Calculated properties

According to RPBE on rescaled r2SCAN geometries, the Ti_Mo–F_Mo pair (with F off-center) in Mo in #229 (108-site supercell, pair separation 2.06 Å, lattice-site separation 3.15 Å, 4 common host neighbors, F coordinated by 4 Mo) (remark: the same calculation in r2SCAN missed its lab check on indium's pairs in Cu and Ag; may include binding to the vacancy beside F) has an E_b (positive if bound) of 0.327 eV.

According to harmonic transition-state theory on RPBE//rev-vdW-DF2, the elementary step SiICH₂CHCH₂* → CH₂CHCH₂* + SiI* over (Ni,Si)-terminated NiSi(010) indexed with b < a < c (remark: the saddle has no imaginary mode on a rigid slab; the barrier may be too low, as DFT didn't follow the whole path) has a log₁₀ of the forward rate constant k_f (s⁻¹) at 200 °C of 4.4, a log₁₀ of the forward rate constant k_f (s⁻¹) at 300 °C of 5.9, a log₁₀ of the forward rate constant k_f (s⁻¹) at 400 °C of 7.0 and a log10 of the site-normalized backward rate constant in s⁻¹ at unit coverages, 300 °C of 4.1.

According to TASK on r2SCAN+rVV10 geometries, 2H-WSe₂ (P63/mmc) with 12.5% of the W atoms replaced by Ti (2.0×10²¹ cm⁻³) (layered bulk, periodic dopants (q = 0), undoped r2SCAN+rVV10 cell, w/o SOC) (remark: not checked against measurements; its carriers are neither clearly free nor bound; the valence band edge is ill-defined) has a center of gravity of the titanium d level in the conduction band referenced to the valence band maximum of 2.93 eV, a minimum energy E_min of the Ti d-derived band in the CB (vs. VBM) of 2.52 eV, an upper edge of the Ti d level in the conduction band relative to the VBM of 3.22 eV, a filling factor of the Ti d level inside the conduction band (CB) of 0.0 % and a dopant (Ti) contribution to the Ti d level within the conduction band (CB) of 41 %.

At the r2SCAN ΔSCF on r2SCAN+rVV10 geometries level, a Cl atom (in ClO2W; bonded to W) of reacted WO2Cl2 (split into ClO2W (on Cu) and Cl (on Cu)) on bare Cu(111) (coverage 1.14 per nm²) (remark: its lab check passed, but had no case like this; other products may be lower) shows a Cl 2p3/2 core-level binding energy relative to E_F (calibrated against one experimental peak) of 198.97 eV.

According to transition-state theory on ωB97M-V//r2SCAN+rVV10, the reaction AsH3(g) → AsH2* + H* (dissociative adsorption; AsH2 goes to the Ga atom and H to the Bi atom) at two bonded surface atoms (bare Ga and bare Bi) on bare GaAs(110) surface (A = 1.35 nm² per surface cell) (remark: r2SCAN+rVV10 missed its lab check on barriers) has a log10 r (r in s⁻¹ per free site), from the gas phase at 1 Torr and 400 °C of -2.9, a log10 r (r in s⁻¹ per free site), from the gas phase at 1 Torr and 550 °C of -1.8, a log10 r (r in s⁻¹ per free site), from the gas phase at 1 Torr and 700 °C of -1.0, a base-10 logarithm of the rate constant (s⁻¹) at 400 °C, with the adsorbed state as the initial state of 3.1, a base-10 logarithm of the rate constant (s⁻¹) at 550 °C, with the adsorbed state as the initial state of 4.9 and a base-10 logarithm of the rate constant (s⁻¹) at 700 °C, with the adsorbed state as the initial state of 6.1.

At the hybrid DFT (HSE06) level, Ca on Al's site next to a vacancy of O in α-Al2O3 in R-3c (charge +2, spin 1/2, about C1 symmetry, nucleus: O with 3 Al at 1.89 to 2.02 Å and 1 Ca at 2.78 Å, with the most spin) shows a site-projected net spin of p character (PAW sphere) of 0.641 electrons.

According to r2SCAN+rVV10, a neutral Ge atom on In's site in bare InAs(110) surface (A = 1.57 nm² per surface cell) has a QTAIM charge of the Ge atom in the top atomic layer of 0.36 e, a Bader charge of Ge in the second atomic layer of 0.47 e, a Bader charge of the Ge atom in the third atomic layer of 0.49 e, a QTAIM charge of the Ge atom in the fourth atomic layer of 0.50 e and a q(Ge) from Bader partitioning, layer 6 of 0.50 e.

At the r2SCAN with semicore states level, a Ga atom (bonded to 4 O at 1.84 to 1.90 Å) in a-Ga-Zn-O (cation ratio Ga:Zn = 1:2) (undefected host, quenched structure no. 6) (remark: such values missed their lab check; a learned potential made the glass) shows a ⁷¹Ga quadrupolar coupling constant C_Q of 19.2 MHz.